Computed values

[MACE-MPA-0+D3(BJ) (machine-learned potential)] MgSiPAs in Cc: incompressibility = 79 GPa